Calculated properties

At the PBEsol ΔSCF on r2SCAN+rVV10 geometries level, a surface Hf atom (bonded to 6 O, and to O of the adsorbate; 1.6 Å below the adsorbate-free surface's top heavy atom) beside reacted atomic O (turned into H2NO (with NH2 from the slab, on Hf)) on aminated monoclinic HfO2(001), with 3.8 bridging NH2 and 3.8 bridging OH per nm² (coverage 0.95 per nm²) (remark: its lab check passed, but had no case like this; the surface is metastable, as it has a lower form; other products may be lower; less sure for a transition metal in a compound) shows a XPS chemical shift of Hf 4f7/2 from the substrate component of -0.01 eV.
At the r²SCAN level, an O atom (bonded to 3 In; 2.69 Å from the defect) at an O vacancy (charge +2; the missing O was bonded to 2 In and 1 Ga; nearest metals In at 2.2 Å, In at 2.2 Å, Ga at 2.9 Å, In at 3.1 Å and Ga at 3.2 Å) in amorphous indium gallium oxide with an atomic In:Ga ratio of 2:1 (remark: such values missed their lab check; a learned potential made the glass) shows an electric quadrupole coupling constant C_Q of the O-17 nucleus of 5.31 MHz and an asymmetry parameter η of the electric field gradient tensor of 0.14.
At the optB86b-vdW on r2SCAN geometries level, the W_Ta defect in Ta4N5 (I4/m) (chemical potentials bounded by the elemental phases or spontaneous vacancy formation, competing compounds not considered) (remark: not checked against measurements) shows a defect formation energy of dissolved W, Ta-rich chemical potentials, bulk W reference of 2.11 eV and a defect formation energy of dissolved W, N-rich chemical potentials, bulk W reference of -0.45 eV.
At the RPBE level, an ordered alloy with O on 1 of 8 N sites in AlN (P63mc) (wurtzite structure, neutral Al8N7O cell of symmetry P1, in tension along [0001], other stresses relaxed) (remark: may be of another magnetic state; the cell distorts with no load, and only one orientation of that was followed; a metastable form, as the cell has a lower one with no load) shows a true stress at 9.1% tensile strain of 23.5 GPa.
At the r²SCAN level, an In atom (with a share of the trapped electrons; neighbours O at 2.09, 2.10 and 2.18 Å; nearest metal In at 2.81 Å; 2.47 Å from the defect) at an O vacancy holding one H (charge -1; as H on metal; the missing O was bonded to 3 In and 1 Zn; nearest metals Zn at 2.1 Å, In at 2.3 Å, In at 2.5 Å, In at 2.5 Å and In at 2.8 Å) in amorphous InGaZnO4 of low density (5.53 g/cm³) (remark: such values missed their lab check, which had only other elements; a learned potential made the glass; it may ionize in a larger cell; metals trap two of the electrons, and in HSE06 such forms are almost never as stable as charge +1) shows a ¹¹⁵In NMR quadrupolar coupling parameter C_Q of 289 MHz and an asymmetry parameter η of the electric field gradient tensor of 0.44.
According to RPBE, Fe at the Cu(111)/TiN(111) coincidence interface with Ti-terminated TiN (Γ = 1/0.66 atoms/nm², 4:3 interface supercell, twisted by 30°, TiN lattice strained -2.4% and -2.4%) (remark: the same calculation in r2SCAN missed its lab check; an idealized interface, with no sites tried inside the TiN; the conductor would break within itself first) has a Rice-Wang strengthening energy per solute atom (positive = strengthening, negative = embrittling), solute remaining on the TiN surface of 0.37 eV.
At the HSE06 on r2SCAN geometries level, Ge (Fd-3m) doped with 1.56 at.% substitutional O (6.8×10²⁰ cm⁻³) (periodic array of neutral dopants, at the undoped r2SCAN lattice, site symmetry mm2, no spin-orbit coupling, conduction band edge taken at L) (remark: not checked against measurements; another form is close in energy, and other methods may prefer it; other states lie between the host-like edges) shows a theoretical eigenvalue gap between occupied and empty bands of the doped system on the k-mesh used of 0.080 eV.
According to optB88-vdW//rev-vdW-DF2, AlClF adsorbed on the ZrAl3(110) surface, D0₂₃ structure, Al-terminated (remark: the same calculation in rev-vdW-DF2 missed its lab check) has a formation energy w.r.t. Al(s) + HCl(g) + HF(g) + H2(g) of -3.87 eV.
At the HSE06 on r2SCAN geometries level, BP (space group F-43m) doped with C to 1.3×10²¹ cm⁻³ (3.12% substitution of B) (regularly spaced neutral dopants, constrained to the pristine r2SCAN cell, no SO coupling) (remark: not checked against measurements; the mass is rough, as the band is strongly mixed) shows a carrier group velocity at the Fermi surface divided by that of the pristine host band, corrected for the array's zone folding of 0.98.
According to r²SCAN, an O atom (bonded to 1 In and 2 Ga at 1.86 to 2.13 Å) in amorphous indium gallium oxide with an atomic In:Ga ratio of 1:2 (non-defective cell, melt-quench realization 4) (remark: such values missed their lab check; a learned potential made the glass; the sign means little, as η is near 1) has an electric quadrupole coupling constant C_Q of the O-17 nucleus of -3.57 MHz and an asymmetry parameter η of the electric field gradient tensor of 0.90.
According to RPBE on r2SCAN geometries, Be migration by the interstitial mechanism in W (Pm-3n) (remark: not checked against measurements) has a transition-state solution energy of Be, highest saddle, vs. elemental bulk Be of 3.77 eV.
At the LAK on r2SCAN geometries level, a Zn atom (bonded to 4 O; 3.43 Å from the defect) at an O vacancy (charge 0; the missing O was bonded to 1 In, 1 Ga and 1 Zn; nearest metals Ga at 1.6 Å, In at 1.6 Å, Zn at 2.0 Å, In at 3.3 Å and Zn at 3.4 Å) in amorphous In-Ga-Zn oxide (In:Ga:Zn = 2:1:2) (remark: such values missed their lab check; a learned potential made the glass; the sign means little, as η is near 1) shows a ⁶⁷Zn quadrupole coupling constant (C_Q) of -19.4 MHz.
According to ωB97M-V/SMD//B3LYP-D4, the fourth transition state in the aqueous cleavage of the Si-O bond of SiF3-OGa(OH)2(H2O) (a cluster model of a silicate of Ga) by acid hydrolysis with H3O⁺ (3 further explicit waters, etchant at 1 mol/L, associative path; at this point: Si-O breaks and H transfer) has a Si-O WBO (bond to leaving group) of 0.10, an intrinsic atomic orbital partial charge on the central silicon atom of 2.08 e and a partial charge on the leaving oxygen from intrinsic atomic orbital analysis of -0.90 e.
According to r²SCAN, an O atom (bonded to 4 In; 3.60 Å from the defect) at an O vacancy (charge 0; the missing O was bonded to 4 In; nearest metals In at 1.5 Å, In at 1.9 Å, In at 2.4 Å, In at 2.6 Å and In at 3.7 Å) in amorphous InGaZnO_x (In/Ga/Zn molar ratio 10/1/1) (remark: such values missed their lab check; a learned potential made the glass; includes a lasting rearrangement of the glass) has an electric quadrupole coupling constant C_Q of the O-17 nucleus of 2.13 MHz and an asymmetry parameter η of the electric field gradient tensor of 0.62.
At the LAK ΔSCF on r2SCAN geometries level, a Ti atom (bonded to 5 N at 2.03 to 2.14 Å and 1 O at 2.21 Å; bonded to the added O; 4.2 Å into the electrode from the electrode's outer plane) at O on N's site (4.2 Å into the electrode from the electrode's outer plane) in a stack of TiN(001)/a-Al2O3/TiN(001) MIM structure (remark: atoms' shifts narrowly missed their lab check; one small model of the interface; the stack has a lower, rebuilt form) shows a Ti 2p3/2 BE (vs. E_F, calibrated to one measured line) of 454.95 eV and a Ti 2p core-electron binding energy (CEBE) minus its mean inside the electrode without the defect of -0.10 eV.
At the HSE06 level, N on O's site near the interface of amorphous Al2O3 on amorphous In3GaZn2O8 (6.9 Å into the amorphous In3GaZn2O8 from interface 1) (remark: one site in one model; a metastable level; the glass itself may hold the carrier; includes a wider rearrangement of the stack; its depth differs with its charge; this method missed its lab check) shows a +5/+4 trap level above the valence band edge of amorphous In3GaZn2O8 of 1.64 eV and a +4/+3 trap level above the valence band edge of amorphous In3GaZn2O8 of 1.59 eV.